Simulation summary

Ca3 Mn1 Ni1 O6 [R-3c], neutral Vac_{Mn} defect, 44-atom supercell, referenced to the pure elements / r2SCAN+rVV10 (remark: not the ground state) / formation energy 9.49 eV
Hf1 Nb1 Rh6 [P-6m2] / DFT (PBEsol) / density of states within about 0.4 eV of the Fermi level 0.823 states/eV per atom
Cu1 Ga1 Zr4(101) slab [P4/mcc], film 6.1 angstroms in thickness / HSE06 hybrid DFT (remark: doubtful: it includes the strain energy of another functional's geometry) / surface energy 1.74 J/m²
Al1 O4 W1 [Cmmm], Si_{O} defect (next to 1 Al and 2 W), 12.5% Si-doped / HISS+SOC (remark: doubtful: the average over energy may be far from the value at the Fermi level itself, and can even change the other way) / density of states within about 0.4 eV of the Fermi level 0.074 states/eV per atom
Hg1 Mg2 S3 Sn1 Te1 [Imm2] / DFT-LDA / density of states within about 0.4 eV of the Fermi level 0.141 states/eV per atom
La1 Mg2 Si2 [P4/mmm], neutral Vac_{Si} defect, 40-atom supercell, referenced to the pure elements / MACE-MPA-0 (machine-learned potential) / formation energy 1.38 eV
Ni3 Se4 Sn1 [Amm2] / DFT (PBEsol) (remark: doubtful: it relaxed to a cell whose proportions differ from the given one's by over 8%) / calculated band gap 0.00 eV
Hf1 Mn3 Nb1 Ti1 [I4/mmm] / DFT (PBEsol) / density of states within about 0.4 eV of the Fermi level 0.991 states/eV per atom / spin polarisation near the Fermi level -12.08 % / largest spin moment on one atom 0.396 μB / energy of mixing from Ti2NbMn3 and Hf2NbMn3 in the P4/mmm structure 15.42 meV/atom